DFT results

Formula; Symmetry; System; Theory; Remark; Result; experimental value
ZrPd₂P₂; #164; -; DFT-LDA; -; density of states within about 0.2 eV of the Fermi level 0.640 states/eV per atom; -
ScZrRuPt; F-43m; -; DFT-LDA; -; "density of states within about 0.2 eV of the Fermi level 0.721 states/eV per atom; mean Fermi velocity 4.465 10⁵ m/s"; -
NbNiGe; #186; -; GGA-PBEsol; -; "density of states within about 0.2 eV of the Fermi level 0.623 states/eV per atom; shear modulus (Hill average) 90.08 GPa; Young's modulus (Hill average) 232.3 GPa; elastic constant C11 324.1 GPa; elastic constant C12 137.2 GPa; elastic constant C13 122.2 GPa"; -
ordered Mo₁.₅W₀.₅N; #25; -; LDA (VWN); -; density of states within about 0.2 eV of the Fermi level 0.376 states/eV per atom; -
BaMg₃La₂; #123; -4.5% [110] uniaxial strain; OFR2; -; "density of states within about 0.2 eV of the Fermi level 0.952 states/eV per atom; energy relative to the unstrained cell 10.27 meV/atom; uniaxial stress, positive in tension -2.068 GPa"; -
Hf₂GaSb₃; #115; at 3 GPa; vdW-DF3-opt2; -; density of states within about 0.2 eV of the Fermi level 0.371 states/eV per atom; -
Hf₂Co; #140; -; BEEF-vdW; -; density of states within about 0.2 eV of the Fermi level 1.130 states/eV per atom; -
HfRuIrGa; F-43m; on the lattice of TiRuIrGa; rSCAN; -; density of states within about 0.2 eV of the Fermi level 0.061 states/eV per atom; -
silver copper sulfide; #194; -; HSE06 hybrid DFT; -; density of states within about 0.2 eV of the Fermi level 0.019 states/eV per atom; -
SbBPAs; #25; -; HSE06 hybrid DFT; -; density of states within about 0.2 eV of the Fermi level 0.136 states/eV per atom; -
L12 CrPt₃; #221; -; GGA-PBEsol; -; "density of states within about 0.2 eV of the Fermi level 1.189 states/eV per atom; mean Fermi velocity 2.990 10⁵ m/s; spin polarisation near the Fermi level 58.33 %; largest spin moment on one atom 2.639 μB"; ordered moment = 2.22 μB (for Cr, 300 K, ordered alloy)
Y₂NiP; #38; -; DFT-LDA; -; "density of states within about 0.2 eV of the Fermi level 0.886 states/eV per atom; mean Fermi velocity 2.180 10⁵ m/s"; -
NiPt₅Fe₂; #139; -; PBEsol+SOC; -; "density of states within about 0.2 eV of the Fermi level 1.056 states/eV per atom; largest spin moment on one atom 3.144 μB; largest orbital moment on one atom, in size 0.076 μB"; -
Hf₃TiCN₃; #221; -; r2SCAN meta-GGA; -; density of states within about 0.2 eV of the Fermi level 0.357 states/eV per atom; -
V₇Cr; #139; biaxially strained by +1.5% in the (001) plane; DFT-LDA; -; density of states within about 0.2 eV of the Fermi level 1.643 states/eV per atom; -
Mg₃In₂; #164; -; GGA-PBEsol; doubtful; density of states within about 0.2 eV of the Fermi level 0.383 states/eV per atom; -